Calculated properties

Compound  System  Theory  Remark  Impurity-induced excess boundary resistance (resistance × area) [fΩ m²]  RA product [fΩ m²]  Electron reflection coefficient R (mean) [%]  G/A (Landauer) [×10¹⁵ S/m²]
(111)-twinned MnP-type NiSi with Si replaced by Mn at the twin boundary  boundary loaded with 0.88 solute atoms per nm²  LDA + Landauer transport  the same calculation in r2SCAN missed its lab check on pure metals' clean boundaries; the solute hardly binds there; the solute's site lies off the boundary plane; what a magnetic solute adds depends strongly on the functional; may not be converged  0.060  1.50  48.4  0.3220